Simulation summary

CH4O2N2 (P212121) | r2SCAN+rVV10 | calculated band-gap energy 6.0 eV